Computed values

1. CdI (space group C2/m): r2SCAN+D4 computed difference between the minimum direct gap and the fundamental band gap of the freestanding monolayer 0.23 eV, IP of the freestanding monolayer 5.59 eV, vacuum level offset ΔE_vac between the two sides of an isolated layer 0.00 eV, computed band gap shift of the free-standing single layer relative to the bulk 0.36 eV, net magnetic moment per unit area of a freestanding monolayer 0 μB per nm²
2. ThNI (space group P4/nmm): r2SCAN+rVV10 computed difference between the minimum direct gap and the fundamental band gap of the freestanding monolayer 0.09 eV, IP of the freestanding monolayer 6.18 eV, vacuum level offset ΔE_vac between the two sides of an isolated layer 0.00 eV, computed band gap shift of the free-standing single layer relative to the bulk 0.07 eV, net magnetic moment per unit area of a freestanding monolayer 0 μB per nm²
3. cuprous iodide-V: r2SCAN+D4 computed difference between the minimum direct gap and the fundamental band gap of the freestanding monolayer 0.00 eV, IP of the freestanding monolayer 4.90 eV, vacuum level offset ΔE_vac between the two sides of an isolated layer 0.00 eV, computed band gap shift of the free-standing single layer relative to the bulk 0.56 eV, net magnetic moment per unit area of a freestanding monolayer 0 μB per nm²
4. HfSnO3 (space group R-3): vdW-DF-cx computed difference between the minimum direct gap and the fundamental band gap of the freestanding monolayer 0.35 eV, IP of the freestanding monolayer 5.61 eV, vacuum level offset ΔE_vac between the two sides of an isolated layer 0.00 eV, computed band gap shift of the free-standing single layer relative to the bulk 1.20 eV, net magnetic moment per unit area of a freestanding monolayer 0 μB per nm²
5. Pt1 S1 Te1 (space group P3m1), orbitals: Pt S Te: r2SCAN+D4 computed difference between the minimum direct gap and the fundamental band gap of the freestanding monolayer 0.45 eV, IP of the freestanding monolayer 5.77 eV, vacuum level offset ΔE_vac between the two sides of an isolated layer 1.62 eV, computed band gap shift of the free-standing single layer relative to the bulk 1.06 eV, net magnetic moment per unit area of a freestanding monolayer 0 μB per nm²
6. AlAsO3 (aluminium arsenite) (space group R-3): r2SCAN+rVV10 computed difference between the minimum direct gap and the fundamental band gap of the freestanding monolayer 0.37 eV, IP of the freestanding monolayer 6.15 eV, vacuum level offset ΔE_vac between the two sides of an isolated layer 0.00 eV, computed band gap shift of the free-standing single layer relative to the bulk 0.98 eV, net magnetic moment per unit area of a freestanding monolayer 0 μB per nm²
7. NaOH (caustic soda) (space group Cmc2_1): r2SCAN+rVV10 computed difference between the minimum direct gap and the fundamental band gap of the freestanding monolayer 0.00 eV, IP of the freestanding monolayer 4.34 eV, vacuum level offset ΔE_vac between the two sides of an isolated layer 0.00 eV, computed band gap shift of the free-standing single layer relative to the bulk -0.88 eV, net magnetic moment per unit area of a freestanding monolayer 0 μB per nm²